- Tl24SrZn7Cl40 (space group I-4m2, #119), (101) face: DFT (r2SCAN) γ_surf 0.16 J/m2
- Co3Ir (space group Pm-3m, #221), (211) face: DFT (r2SCAN) γ_surf 2.56 J/m2
- delafossite PdRhO2, (11-20) face: DFT (r2SCAN) γ_surf 1.58 J/m2
- Ta3Al2N (space group P4132, #213), (110) face: DFT (r2SCAN) γ_surf 2.34 J/m2
- BaAl2O(BO3)2 (space group R32), (10-14) surface: DFT (r2SCAN) γ_surf 0.84 J/m2
- Hf2Ni6Pt (space group C2/m, #12), (010) face, nonmagnetic calculation: DFT (r2SCAN) γ_surf 2.32 J/m2
- NiRh3 (space group I4/mmm, #139), (213) face: DFT (r2SCAN) γ_surf 2.43 J/m2
- Ca3GaAs3 (space group Pnma, #62), (100) face: r2SCAN+rVV10 γ_surf 0.66 J/m2
- TaV3C (space group Pnma, #62), (102) face: DFT (r2SCAN) γ_surf 3.04 J/m2
- Tl9HoTe6 (space group I4/m, #87), (100) face: r2SCAN+rVV10 (remark: perhaps lowered by a distortion) γ_surf 0.35 J/m2
- CaYIr4 (space group F-43m), (311) surface: r2SCAN+rVV10 γ_surf 2.25 J/m2
- RuGa3 (space group P42/mnm, #136), (212) face: r2SCAN+rVV10 (remark: may be polar) γ_surf 1.74 J/m2
- CdZn4Te4S (space group Imm2, #44), (110) face: DFT (r2SCAN) γ_surf 0.49 J/m2
- Ag2P3O9 (space group P63/mcm), (10-11) surface: DFT (r2SCAN) γ_surf 0.46 J/m2
- PdTl (space group P63/mmc, #194), (11-20) face: DFT (r2SCAN) γ_surf 0.66 J/m2
- Sr2CaO3 (space group P-3m1, #164), (10-12) face: DFT (r2SCAN) γ_surf 0.64 J/m2
- V4Ga2N (space group I41/amd, #141), (001) face: DFT (r2SCAN) γ_surf 1.73 J/m2
- BiAlO3 (space group R3m, #160), (11-23) face: DFT (r2SCAN) γ_surf 1.19 J/m2
- NaCl-type silver monofluoride, (100) face: DFT (r2SCAN) γ_surf 0.35 J/m2
- In3Al8Sb12As (space group P1, #1), (101) face: DFT (r2SCAN) γ_surf 0.46 J/m2
- Ta3SiC2 (space group P63/mmc), (10-10) surface: DFT (r2SCAN) γ_surf 1.74 J/m2
- Ta4VGe3 (space group I4/mcm, #140), (111) face: DFT (r2SCAN) γ_surf 2.17 J/m2
- HfMn6Ge6 (space group P6/mmm, #191), (10-10) face: RPBE γ_surf 1.41 J/m2
- Cs12Hg11CdSb12Se36 (space group Cm, #8), (11-1) face: DFT (r2SCAN) γ_surf 0.13 J/m2